DFT results

| crystal | space group | system | method | remark | D(E) averaged from about 0.4 eV below to about 0.4 eV above E_F [states/eV per atom] |
|---|---|---|---|---|---|
| trigonal NbMoCSi | P3m1 | B atom occupying a C lattice site (BC), 25% B doping | TPSS | doubtful: the average over energy may be far from the value at the Fermi level itself, and can even change the other way | 0.611 |
| monoclinic NbPS | C2/m | - | RPBE | doubtful: the average over energy may be far from the value at the Fermi level itself, and can even change the other way | 0.524 |